DFT results

Crystal	System	Theory	Remark	Shortest bond from adsorbate Zn to surface Al [Å]	Largest change in Zn-C bond length on adsorption [Å]
ZnMe2 adsorbed on bare NiAl(110)	coverage 1.08 per nm², intact	r2SCAN+rVV10	at best metastable, as a reacted form is lower in r2SCAN+rVV10	2.69	0.062